MACE-MPA-0 (machine-learned potential) gives B8Sc3Y (No. 191) a shear modulus (Hill average) of 165.8 GPa, a Young's modulus (Hill average) of 393.6 GPa, an elastic constant C11 of 461.0 GPa, an elastic constant C12 of 66.42 GPa, an elastic constant C13 of 113.2 GPa and an elastic constant C33 of 378.2 GPa.
PBE gives OTeZr (No. 198) a shear modulus (Hill average) of 37.38 GPa, a Young's modulus (Hill average) of 100.7 GPa, an elastic constant C11 of 144.6 GPa, an elastic constant C12 of 92.10 GPa, an elastic constant C44 of 47.35 GPa and a Poisson's ratio (Hill average) of 0.347.
PET-OMat-S (machine-learned potential) gives MoNbO4 (No. 14) a shear modulus (Hill average) of 96.69 GPa, a Young's modulus (Hill average) of 252.4 GPa and a highest zone-centre vibration of the computed cell of 712.1 cm⁻¹.
PET-OMat-S (machine-learned potential) gives CGeSi2 (No. 115) a shear modulus (Hill average) of 51.93 GPa, a Young's modulus (Hill average) of 135.2 GPa, a Poisson's ratio (Hill average) of 0.302, a longitudinal speed of sound in a polycrystal of 6.931 km/s, a transverse speed of sound in a polycrystal of 3.692 km/s and an elastic Debye temperature of 494.2 K.
SevenNet-l3i5 (machine-learned potential) predicts that Hf2MgO6Zn (No. 146) has a shear modulus (Hill average) of 78.43 GPa, a Young's modulus (Hill average) of 198.0 GPa, a highest zone-centre vibration of the computed cell of 728.9 cm⁻¹, an energy of mixing from ZnHfO3 and MgHfO3 in the R3c structure of 1.085 meV/atom, a Poisson's ratio (Hill average) of 0.262 and a longitudinal speed of sound in a polycrystal of 5.633 km/s.
PET-OMAD-S (machine-learned potential) gives Mg3PSb (No. 67) a shear modulus (Hill average) of 20.24 GPa, a Young's modulus (Hill average) of 53.00 GPa and a highest zone-centre vibration of the computed cell of 362.0 cm⁻¹.
MACE-MPA-0+D3(BJ) (machine-learned potential) predicts that Li4Nb3O12Ta (No. 146) has a shear modulus (Hill average) of 64.73 GPa, a Young's modulus (Hill average) of 162.8 GPa, a highest zone-centre vibration of the computed cell of 878.4 cm⁻¹, an energy of mixing from LiTaO3 and LiNbO3 in the R3c structure of -4.786 meV/atom, a Poisson's ratio (Hill average) of 0.257 and a longitudinal speed of sound in a polycrystal of 6.136 km/s.
GFN1-xTB (tight binding) gives luzonite-type In0.25Ga0.75N a shear modulus (Hill average) of 45.06 GPa, a Young's modulus (Hill average) of 116.5 GPa, an energy of mixing from InN and GaN in the F-43m structure of -50.89 meV/atom, a Poisson's ratio (Hill average) of 0.292, a Vickers hardness (empirical estimate) of 6.805 GPa and a longitudinal speed of sound in a polycrystal of 5.184 km/s.